DFT results

[SevenNet-l3i5 (machine-learned potential)] (010) GaAl2Bi3 surface (Imm2, orthorhombic), 20.2 Å slab: surface formation energy = 0.34 J m-2